Computed values

## tetragonal CaMoO₄ (calcium molybdate) (space group I4₁/amd, no. 141), substitutional vanadium on the Mo site, substitution level 1/6
HSE06 results
lattice parameter a: 7.372 Å
unit-cell edge length c: 6.586 Å
avg. dopant–NN distance (4 neighbors): 1.696 Å
relative change in mean atomic volume: -0.647 %

## monoclinic Cd₂Pb₅Se₂Te₅ (space group Cm, no. 8), point defect Sb_Te (site 2 of 5), substitution level 1/15
PBEsol results
lattice parameter a: 7.617 Å
cell parameter along the b axis: 4.379 Å
unit-cell edge length c: 25.22 Å
avg. dopant–NN distance (6 neighbors): 3.042 Å
relative change in mean atomic volume: -0.455 %

## orthorhombic CrMo₂WC₄ (space group Imm2, no. 44)
r2SCAN results
lattice parameter a: 5.557 Å
cell parameter along the b axis: 5.758 Å
unit-cell edge length c: 9.926 Å
theoretical density: 9.951 g/cm³
nearest-neighbor distance averaged over all atoms: 2.136 Å
mean interatomic distance between chromium and its 6 nearest neighbouring atoms: 2.127 Å

## hexagonal LiBC (lithium borocarbide) (space group P6̄m2, no. 187)
r2SCAN results
lattice parameter a: 2.738 Å
unit-cell edge length c: 3.546 Å
theoretical density: 2.147 g/cm³
nearest-neighbor distance averaged over all atoms: 1.845 Å
mean interatomic distance between lithium and its 18 nearest neighbouring atoms: 2.496 Å